DFT results

the reaction C2H2* → CHC* + H* on Mo/N-terminated β-Mo2N(001) by harmonic transition-state theory on RPBE//rev-vdW-DF2 => log10 of the forward rate constant in s⁻¹ at 200 °C 9.9, log10 of the forward rate constant in s⁻¹ at 300 °C 10.5, log10 of the forward rate constant in s⁻¹ at 400 °C 10.9, 300 °C reverse rate constant per site at unit coverages, log10(k/s⁻¹) 8.5, log10 of the fraction of gas-phase collisions with the surface that lead to reaction at 300 °C 0.0
MgF2(110), ligand transfer F* + SiHCl(CH3)2 → Cl* + SiHF(CH3)2, which hands Cl to a top Mg atom (originally bonded to 5 F), 1.58 nm² cell by rev-vdW-DF2//r2SCAN+rVV10 (remark: not checked against measurements) => adsorption energy of the unreacted molecule (negative = exothermic) -0.87 eV, energy of reaction from the isolated reactants to the adsorbed products, without desorption -0.40 eV
amorphous In-Ga-O with In:Ga = 1:5, O atom (bonded to 1 In and 2 Ga; 2.04 Å from the defect) at interstitial H (charge +1; as a hydroxyl; nearest metals In at 2.4 Å, Ga at 2.5 Å, In at 2.6 Å, Ga at 3.0 Å and Ga at 3.4 Å) by HSE06 on r2SCAN geometries (remark: such values missed their lab check; a learned potential made the glass) => ¹⁷O C_Q -4.43 MHz
a-SiO2 (4.1 Si-CH3/nm²), O atom (in a molecule with no bond to the surface; bonded to P) of intact adsorbed BuPO3H2, surface concentration Γ = 0.69 nm⁻² by PBEsol ΔSCF on r2SCAN+rVV10 geometries (remark: not checked against measurements; one small patch, and a learned potential made the glass) => core-level O 1s binding-energy shift (relative to O bonded to P in gaseous BuPO3H2) -1.38 eV